Within transition-state theory on ωB97M-V//r2SCAN+rVV10, the reaction O-H* + Hf(NEtMe)4 → O-Hf(NEtMe)3* + HNEtMe (Hf(NEtMe)4 = tetrakis(ethylmethylamido)hafnium) at a full inhibitor layer of aniline (bound by aniline + OH* → C6H6N* + H2O; 4.2 per nm²), less one molecule per cell, on amorphous HfO2 with 6.7 OH per nm² (1.19 nm² cell, gas at 10 Pa) (remark: not checked against measurements; a surface atom is drawn up, over an unknown barrier; an unconfirmed saddle; crowded by its periodic images; one patch of a glass that a learned potential made; with estimated vibrations) is found to have a decadic logarithm of the rate coefficient in s⁻¹ for reaction out of the adsorbed state at 250 °C of -1.4.
Within r2SCAN meta-GGA, an extra Mg atom in porous OSG (SiCOH) with CH3:Si = 2:3 (charge +1, mean over cells' lowest sites) (remark: the glass is a bond-switching model) is found to have a Bader charge of Mg of 1.06 e and a total magnetization of 1 μB.
Within optB88-vdW//rev-vdW-DF2, Br2 adsorbed on the Si-terminated (112) surface of tetragonal MoSi2 (remark: the same calculation in rev-vdW-DF2 missed its lab check) is found to have a surface binding energy of the adsorbate, Eb (negative if bound) of -1.49 eV and an energy of formation from HBr(g) and H2(g) of -0.67 eV.
Within scalar-relativistic MP2, an isolated neutral He–Rb atom pair (lowest electronic state found, relative to the separate atoms) (remark: not checked against measurements) is found to have an interaction potential at an internuclear distance of 0.07 Å of 8898.7 eV, an interaction potential at an internuclear distance of 0.1 Å of 5216.6 eV, an interaction potential at an internuclear distance of 0.125 Å of 3629.9 eV, an interaction potential at an internuclear distance of 0.15 Å of 2635.6 eV, an interaction potential at an internuclear distance of 0.2 Å of 1517.1 eV and an interaction potential at an internuclear distance of 0.25 Å of 960.8 eV.
A Cl atom (bonded to 2 Ti of the surface) of adsorbed atomic Cl on clean C54 TiSi2(001) surface (coverage 0.64 per nm²) was studied in PBEsol ΔSCF on r2SCAN+rVV10 geometries (remark: its lab check passed, but had no case like this; the thin slab distorts; the surface is metastable, as it has a lower form; includes a rearrangement of the slab; a bond of the surface opens), where its Cl 2p3/2 core-electron binding energy (CEBE) from EF on a scale anchored to one measured line equals 198.80 eV.
Within RPBE//r2SCAN+rVV10, the reaction Si2H5* → SiH(SiH3)* + H* (decomposition of an adsorbed fragment; the group's H moves to a surface Ge atom that is two bonds from its site, and its Si atom bonds to a surface Ge atom that is two bonds from its site) at the two atoms of one dimer (Ge-Si2H5 and Ge-H) on Si(001) 2×1 surface with the first layer replaced by Ge, without co-adsorbates (2.36 nm² cell) (remark: not checked against measurements; a state with two lone dangling bonds may have a lower, spin-polarized form) is found to have a reaction energy (negative = exothermic) of 0.30 eV.
Within r2SCAN meta-GGA, GaAs in F-43m (in hydrostatic tension) is found to have a triaxial modulus 3B (three times the bulk modulus) of 216 GPa.
A surface Zr atom (bonded to 6 O, and to O of the adsorbate; 1.0 Å below the adsorbate-free surface's top heavy atom; one of 2 alike) beside intact adsorbed acetylacetone (enol) on clean monoclinic ZrO2(-111) surface (coverage 0.75 per nm²) was studied in HSE06 ΔSCF on r2SCAN+rVV10 geometries (remark: its lab check passed, but had no case like this; its calibration, in a metal, may not carry over; at best metastable, as a reacted form is lower; less sure for a transition metal in a compound), where its binding energy Eb of the zirconium 3d5/2 level with respect to the vacuum level of the surface without adsorbates (calibrated to one measured line) equals 186.83 eV.
Within r2SCAN+rVV10, polar orthorhombic (Pca21) Hf0.5Zr0.5O2 with Sn on 6.25% of the cation sites ((001) film at -2% biaxial strain, one quasi-random Hf15Zr15Sn2O64 cell, single domain, axis 1 the long one and 3 along the polarization as counted from fluorite) (remark: not checked against measurements) is found to have a piezoelectric tensor element e33 of -1.02 C m⁻², a piezoelectric tensor element e31 of -1.12 C m⁻², a piezoelectric tensor element e32 of -1.72 C m⁻², a piezoelectric tensor element e15 of -0.10 C m⁻² and a piezoelectric tensor element e24 of 0.74 C m⁻².
Within ωB97M-V/SMD//B3LYP-D4 with no outer waters, the [Ce(C3H3O4)(OH)(H2O)6]2+ cation in aqueous media (square antiprismatic, singlet, ligand bound by 1 carboxyl O, protonated at carboxyl O; ligand, in any protonation state: malonate) is found to have a Wiberg index of the cerium–carboxyl oxygen bond of 0.66, a WBI(Ce–OH) of 1.34, a minimum Ce–water Wiberg bond order of 0.33 and a highest WBI among the Ce–H2O bonds of 0.42.
Within r2SCAN+rVV10, the reaction NMe2* + H* → HNMe2 (ligand's removal by adsorbed hydrogen; following HNMe2 → NMe2* + H*) on adsorbate-free Ir(111) (1.02 nm² cell) (remark: not checked against measurements) is found to have a ΔE to the non-interacting products (reaction energy) of 1.25 eV, a surface reaction energy excluding product desorption of -0.45 eV and a desorption energy E_des (gaseous product) of 1.71 eV.
Within ωB97M-V/C-PCM//B3LYP-D4, Si-O cleavage by aqueous HF/CH3COOH in a SiF3-OSi(OH)3 cluster representing SiO2 (3 further explicit waters, etchant at 1 mol/L, its parts already together, associative path) (remark: this method missed its lab check; the change with temperature is unreliable) is found to have a log10 k (Eyring, per bond, k in s⁻¹, 80 °C, 1 M preassociated etchant) of 6.1.
Within LAK on r2SCAN geometries, an In atom (with a share of the trapped electrons; neighbours O at 2.14, 2.14, 2.15 and 2.16 Å; nearest metal In at 3.13 Å; 1.84 Å from the defect) at an O vacancy (charge 0; the missing O was bonded to 3 In; nearest metals In at 1.8 Å, In at 2.3 Å, In at 2.3 Å, In at 3.1 Å and In at 3.6 Å) in amorphous 10:1:1 indium-gallium-zinc oxide (remark: such values missed their lab check, which had only other elements; a learned potential made the glass; it may ionize in a larger cell) is found to have a QCC C_Q for In-115 of 236 MHz and an electric field gradient asymmetry parameter of 0.59.
the gas-phase dissociative electron attachment e⁻ + ZrMeF → ZrMe⁻ + F was studied in r2SCAN-D4//ωB97X-D3(BJ) (remark: not checked against measurements; a ground state's spin is unsure), where its thermochemical onset at 0 K equals 6.12 eV.
A Zn atom (bonded to 4 O; 2.78 Å from the defect) at an O vacancy (charge +2; the missing O was bonded to 1 In, 1 Ga and 2 Zn; nearest metals Zn at 2.0 Å, Ga at 2.1 Å, In at 2.3 Å, Zn at 2.8 Å and Zn at 3.0 Å) in amorphous In-Ga-Zn oxide (In:Ga:Zn = 5:1:6) was studied in HSE06 on r2SCAN geometries (remark: such values missed their lab check; a learned potential made the glass), where its ⁶⁷Zn quadrupolar coupling constant C_Q equals 22.5 MHz.
Within rev-vdW-DF2, AlBr adsorbed on W(110) (remark: this method missed its lab check) is found to have a surface binding energy of the adsorbate, Eb (negative if bound) of -2.85 eV and a formation energy with Al(s), HBr(g) and H2(g) as reference states of -2.47 eV.
Within LAK ΔSCF on r2SCAN geometries, an O atom (neighbours Ga at 1.86 Å (which has 4 O), Ga at 2.10 Å (4 O), In at 2.16 Å (6 O), In at 2.23 Å (6 O); 2.35 Å from the defect) at interstitial H (charge -1; as H on metal; nearest metals Ga at 1.7 Å, Ga at 1.8 Å, Ga at 2.5 Å, In at 2.8 Å and Ga at 3.2 Å) in a-InGaZnO4 (cooling rate 270 K/ps) (remark: not checked against measurements; a learned potential made the glass; usually not the lowest form at this charge; includes a lasting rearrangement of the glass; without the cell's charged background, about 0.2 eV higher per unit of positive charge) is found to have a core-electron binding energy shift ΔCEBE of O 1s from the O mean in the defect-free film of 0.45 eV.
Within PBE0-D3(BJ) on r2SCAN+rVV10 geometries, the reaction Ta-O + HF → Ta-F + H-O of one molecule with one Ta-O bond in Ta2O5 with an amorphous structure (mean over 3 typical bonds) (remark: the same calculation in r2SCAN+rVV10 missed its lab check on reaction energies; a learned potential made the glass; the search is unsure in glasses with a metal; many such bonds gave no path; at some sites the attacked bond doesn't fully break) is found to have a ΔE_rxn (vs. free molecule + empty glass, negative = favourable) of 0.55 eV.
The etch step (*O)3SiF + HF(g) + HF(g) → (*O)2SiF2 + *OH + HF(g) (HF breaking the Si-O back bond, with a second HF as the proton's relay) on a-SiO2 (1.4 free OH nm⁻²) (at the Si that starts bonded to F at 1.58, O at 1.62, O at 1.64 and O at 1.66 Å, whose 1.66 Å bond breaks, 1.45 nm² cell) was studied in HSE06-D3(BJ)//r2SCAN+rVV10 with a ωB97M-V cluster correction (remark: r2SCAN+rVV10 missed its lab check on barriers; one patch of a glass that a learned potential made; one site of one small amorphous model; the surface is metastable, as it has a lower form), where its saddle-point energy relative to the separated-reactant asymptote equals -0.07 eV and its backward barrier from the surface-bound products equals 2.09 eV.
In_{C} in 4H-SiC (4H polytype, hexagonal (h) C site, charge -1) was studied in r2SCAN meta-GGA, where its d_In–Si (3 nearest Si) equals 2.25 Å, its radial force constant kr between In and each of its 3 nearest Si neighbours equals 17.3 eV/Å², its interatomic distance r(In–Si) to the 4th closest Si atom equals 2.27 Å and its bond-stretching force constant k between In and its 4th closest Si atom equals 15.6 eV/Å².
Within PBE0-D3(BJ)//ωB97X-D3(BJ), the gas-phase dissociative ionization e⁻ + InMe2Ph → InMe2⁺ + Ph + 2 e⁻ (remark: not checked against measurements) is found to have a thermochemical onset at 0 K of 8.86 eV.
Within optB88-vdW//r2SCAN+rVV10, bis(ethylcyclopentadienyl)ruthenium adsorbed on a full inhibitor layer of trichloro(propyl)silane (bound by Si(nPr)Cl3 → SiC3H7Cl* + 2 Cl*; 1.3 per nm²) on bare ruthenium(0001) (1.57 nm² cell) (remark: not checked against measurements) is found to have a molecular adsorption energy (negative if bound) of -1.48 eV.
Within HSE06-D3(BJ)//r2SCAN+rVV10, the reaction O-H* + AlMe3 → O-AlMe2* + CH4 (first ligand exchange) on hydroxylated α-Al2O3 substrate, (0001) face, bridging OH site density 15.3 nm⁻² (1.37 nm² cell) (remark: not checked against measurements) is found to have an adsorption energy of the reactant before it reacts (negative values mean binding) of -1.78 eV, an energy change on going from the separated reactants to the separated products of -2.60 eV, an energy change from separated reactants to products still adsorbed on the surface of -2.84 eV and a desorption energy E_des (gaseous product) of 0.24 eV.
An O atom (bonded to 2 Ga and 1 Zn; 2.84 Å from the defect) at an O vacancy (charge +2; the missing O was bonded to 2 Ga and 1 Zn; nearest metals Zn at 2.7 Å, Ga at 2.7 Å, Ga at 3.1 Å, Zn at 3.7 Å and Ga at 3.8 Å) in amorphous gallium-zinc oxide (1:1 Ga:Zn) was studied in r2SCAN meta-GGA (remark: not checked against measurements; a learned potential made the glass; without the cell's charged background, about 0.2 eV higher per unit of positive charge; with the core hole its sign may differ), where its O 1s XPS binding energy shift (initial-state approximation) referenced to the mean of all O sites in the defect-free film equals 0.39 eV and its O 1s BE shift (initial state only, same atom, defective minus pristine) equals 0.24 eV.
Within B2GP-PLYP-D3(BJ)//ωB97X-D3(BJ), the gas-phase electron-impact dissociative ionization SiF2I + e⁻ → I⁺ + SiF2 + 2e⁻ (remark: not checked against measurements) is found to have a thermochemical onset at 0 K of 11.46 eV.
The ledge along [0-11] characteristic of vicinal planes tilted towards (100) from the (211) face of Mo in Im-3m (unreconstructed, one layer high, from the vicinal (411) surface with terraces 4.5 Å wide) was studied in LDA on rescaled PBEsol geometries (remark: the same calculation in r2SCAN+rVV10 missed its lab check; depends on the convention for the terraces' area, here their perpendicular projection), where its E_step per period along the step equals 420 meV and its E_step per unit length equals 95.4 meV/Å.
tetragonal (P42/nmc) ZrO2 with Ti on 6.25% of the cation sites (clamped to the polar phase's (111) plane at -3% biaxial strain, in its own lowest orientation, one quasi-random Zr30Ti2O64 cell) was studied in r2SCAN+rVV10 (remark: not checked against measurements; the tetragonal cell is distorted, and is tetragonal only on average), where its pseudocubic short-axis length equals 5.085 Å, its second-longest pseudocubic lattice parameter equals 5.093 Å and its longest pseudocubic axis equals 5.296 Å.
Within HSE06 hybrid DFT, CH on S's site in free-standing monolayer 1T-SnS2 (remark: one charge is never the lowest in HSE06 (negative U); such values missed their lab check) is found to have a donor level (+/0) above Ev of 1.49 eV, a donor level (+/0) below Ec of 1.03 eV, a (+1/0) charge transition level relative to the vacuum level of -5.95 eV, an acceptor level (0/−) above Ev of 0.97 eV, an acceptor level (0/−) below Ec of 1.55 eV and a (0/-1) charge transition level relative to the vacuum level of -6.47 eV.
Within ωB97M-V//PBE0-D3(BJ), the gas-phase reaction Te(NEtMe)2 → TeH(NEtMe) + MeN=CHMe (remark: not checked against measurements; unsure, as CCSD(T) disagrees) is found to have a single-step enthalpy barrier at 298 K of 209.5 kJ mol⁻¹, a ΔG‡ (298 K, 1 bar), one step of 208 kJ mol⁻¹, a ΔG‡ (500 K, 1 bar), one step of 207 kJ mol⁻¹ and a ΔG‡ (700 K, 1 bar), one step of 206 kJ mol⁻¹.
Within B2GP-PLYP-D3(BJ)//ωB97X-D3(BJ), the gas-phase DEA reaction e⁻ + AuO → Au⁻ + O (remark: not checked against measurements; includes a large, rough spin-orbit shift) is found to have a thermochemical onset at 0 K of -0.09 eV.
Within scalar-relativistic r2SCAN, a homonuclear pair of neutral potassium atoms in isolation (lowest electronic state found, relative to the separate atoms) (remark: not checked against measurements) is found to have an interaction potential at an internuclear distance of 1.1 Å of 69.44 eV, an interaction potential at an internuclear distance of 1.2 Å of 50.61 eV, an interaction potential at an internuclear distance of 1.3 Å of 36.76 eV, an interaction potential at an internuclear distance of 1.4 Å of 26.85 eV, an interaction potential at an internuclear distance of 1.5 Å of 19.59 eV and an interaction potential at an internuclear distance of 1.6 Å of 14.23 eV.
Within RPBE, Ru_{i} in Ni2Al3 in P-3m1 (remark: not checked against measurements) is found to have a ΔEf relative to the most stable Ru site (Ni-rich limit set by E_f = 0 for a native defect) of 0.00 eV, a ΔEf relative to the most stable Ru site (Al-rich limit set by E_f = 0 for a native defect) of 0.24 eV and a formation energy above that of the most favorable Ru site, for chemical potentials at the middle of their allowed range of 0.00 eV.